First-principles data

[r2SCAN] Ce3Zr5O16 (space group C222), (110) surface: surface energy = 1.86 J/m2
[PBEsol] BaZnBi₂ (space group No. 139), (100) surface plane: surface energy = 0.50 J/m2
[r2SCAN] Mg₇Ta₁₆SbO₄₈ (space group No. 69), (100) surface plane: surface energy = 1.19 J/m2
[r2SCAN] orthorhombic cobalt monophosphide, (011) surface plane: surface energy = 1.13 J/m2
[r2SCAN] Ti₃Ru₄Si (space group No. 166), (011̄5) surface plane: surface energy = 2.95 J/m2
[r2SCAN] Zr₆C₂O (space group No. 58), (120) surface plane: surface energy = 1.90 J/m2
[r2SCAN] ScZr₃O (space group No. 221), (111) surface plane: surface energy = 1.57 J/m2
[r2SCAN] La₃ScO₆ (space group No. 206), (111) surface plane: surface energy = 0.69 J/m2